Calculated properties

With HSE06, as a correction to r²SCAN+rVV10, we obtain for the (10-1) surface of RbKCuP [P21/m] an IP (HSE06) of 1.58 eV and a hybrid-functional (HSE06) electron affinity at the most stable facet of -0.27 eV.
Calculations on the (102) surface of CaSnF6 [P42/mcm] with HSE06, as a correction to r²SCAN+rVV10 (remark: about 0.3 eV more on a face of like energy) yield an IP (HSE06) of 11.38 eV and an EA (HSE06) of 3.87 eV.
Calculations on the (211) surface of AuTlS2 [#84] with HSE06, as a correction to r²SCAN+rVV10 (remark: a learned potential puts a cut that couldn't be used 0.07 J/m² lower) yield an IP (HSE06) of 6.75 eV and a hybrid-functional (HSE06) electron affinity at the most stable facet of 4.28 eV.
With HSE06, as a correction to r²SCAN+rVV10, we obtain for the (001) surface of Li2Cr2O7 [P-1] an IP (HSE06) of 9.22 eV and a hybrid-functional (HSE06) electron affinity at the most stable facet of 5.45 eV.
With HSE06, as a correction to r²SCAN+rVV10, we obtain for the (101) surface of MoNa4O4Te [#111] (against: GaAs) an IP (HSE06) of 4.73 eV and an EA (HSE06) of 1.73 eV.
Calculations on the (001) surface of BaCu2TiS4 [P2221] with HSE06, as a correction to r²SCAN+rVV10 yield an IP (HSE06) of 3.19 eV and a hybrid-functional (HSE06) electron affinity at the most stable facet of 0.99 eV.
With HSE06, as a correction to r²SCAN+rVV10, we obtain for the (20-1) surface of YScBr3 [C2/m] (against: TiO2) an IP (HSE06) of 4.22 eV and an EA (HSE06) of 3.14 eV.
Calculations on the (0001) surface of tungsten sulfoselenide (WSeS) [#164] with HSE06, as a correction to r²SCAN+rVV10 (remark: about 0.7 eV less on a face of like energy) yield an IP (HSE06) of 5.38 eV and an EA (HSE06) of 4.27 eV.
With HSE06, as a correction to r²SCAN+rVV10, we obtain for the (10-10) surface of cadmium hydroxychloride (Cd(OH)Cl) [#186] (against: Si) an IP (HSE06) of 8.38 eV and an EA (HSE06) of 4.32 eV.
Calculations on the (001) surface of Mo2TiO7F2 [#15] with HSE06, as a correction to r²SCAN+rVV10 (remark: from the mean of two faces 0.7 eV apart; the crystal distorts in a learned potential) yield an IP (HSE06) of 9.86 eV and a hybrid-functional (HSE06) electron affinity at the most stable facet of 6.81 eV.
With HSE06, as a correction to r²SCAN+rVV10, we obtain for the (0001) surface of RuTiBiO6 [#149] an IP (HSE06) of 5.12 eV and an EA (HSE06) of 3.77 eV.
With HSE06, as a correction to r²SCAN+U+rVV10, we obtain for the (0001) surface of MnCrHfO7 [R-3] an IP (HSE06) of 9.92 eV and a hybrid-functional (HSE06) electron affinity at the most stable facet of 6.12 eV.